DFT results

Q: What does HSE06+D3(BJ) give for C8O4Te2 in Pca2_1, No. 29 (remark: doubtful: it includes the strain energy of another functional's geometry)?
A: The heat of formation is 0.1 eV/atom.

Q: What does vdW-DF-C09 give for AsSbSTe2 in Cm, No. 8?
A: The electronic DOS in a window of about ±0.2 eV centered on the Fermi energy is 0.122 states/eV per atom.

Q: What does r²SCAN give for NiCoGe in I4mm, No. 107 (remark: doubtful)?
A: The local orbital moment on the most magnetic species is 0.033 μ_B.

Task: estimate the HSE06 result for CoCu5 in P2/m, No. 10.
Answer: theoretical energy band gap 0.0 eV

Task: estimate the PBEsol result for CaN6 in P21/m.
Answer: theoretical energy band gap 3.4 eV

Q: What does PBEsol+SOC give for Nb2Fe3Ni in R-3m, No. 166 (up-up-down magnetic order)?
A: The electronic DOS in a window of about ±0.2 eV centered on the Fermi energy is 1.554 states/eV per atom, the maximum site-projected spin moment is 0.897 μ_B, the max. abs. orbital moment on a single atom is 0.030 μ_B and the total energy with respect to the ferromagnetically initialised state is 78.13 meV per Fe atom.

Q: What does r²SCAN give for MgHfYAg in P4mm, No. 99?
A: The volumetric mass density is 7.207 g/cm3, the average nearest-neighbor distance is 3.010 Å, the lattice parameter along the a axis is 3.280 Å, the c is 8.558 Å and the mean bond length between the Y site and its 12 nearest neighbours is 3.360 Å.

Q: What does PBEsol give for NdIr2Cd in Pmma, No. 51 (same cell size and shape as NdCo2Cd)?
A: The electronic DOS in a window of about ±0.2 eV centered on the Fermi energy is 0.683 states/eV per atom.